Computed values

At the r2SCAN+rVV10 level, a P63/mmc Zr(10-11)/P63/mcm Sc5Ge3(10-10) stack shows a W_sep of 3.03 J m⁻², a minimum atom–atom distance between film and substrate of 2.75 Å and a V_CPD of -0.633 eV. According to r2SCAN+rVV10, a Pm-3m SrTiO3(100)/I-42d ZnSnP2(100) stack, coincidence cell 2 has a W_sep of 0.402 J m⁻², a minimum atom–atom distance between film and substrate of 1.66 Å and an interface dipole Δ of -2.86 eV. At the r2SCAN+rVV10 with HSE06 band edges level, the I4/mcm TlInSe2(100)/I4/mmm Ba2ZnN2(110) interface shows a valence band offset ΔEv (positive if lower in the substrate) of -0.818 eV and a conduction band offset ΔEc (positive if lower in the substrate) of -1.05 eV. According to r2SCAN+rVV10, an Ia-3 Lu2O3(100)/C2/c BiVO4(010) stack has a W_sep of 1.49 J m⁻², a minimum atom–atom distance between film and substrate of 2.08 Å and an interface dipole Δ of -0.163 eV.